r2SCAN predicts that an In dangling bond (backed by two P and one O) with added OH near the interface of Al2O3 on In-terminated InP(001) (0.3 Å into the InP from interface 2, the lower cation-terminated (001) face of InP against Al2O3) (remark: one site in one model; the defect moves or rebonds away from this site; the site was built around H, so may be tight; a lower structure may be missing; the passivant also bonds to other atoms; not checked against measurements) has an E_pass with O₂ and H₂ molecules, E_F at midgap of InP, negative means exothermic of -3.16 eV and a passivation ΔE (exothermic negative) for reaction with H₂O giving off 1/2 H₂, Fermi level at gap center of InP of -0.68 eV.

r2SCAN gives a Ge dangling bond (backed by two Ge and one Si) with added OH near the interface of SiO2 on relaxed Si0.25Ge0.75(001) (0.5 Å from interface 2 on the Si₀.₂₅Ge₀.₇₅ side) (remark: one site in one model; the site was built around H, so may be tight; a lower structure may be missing; not checked against measurements) an E_pass with O₂ and H₂ molecules, E_F at midgap of Si₀.₂₅Ge₀.₇₅, negative means exothermic of -2.96 eV and a passivation ΔE (exothermic negative) for reaction with H₂O giving off 1/2 H₂, Fermi level at gap center of Si₀.₂₅Ge₀.₇₅ of -0.47 eV.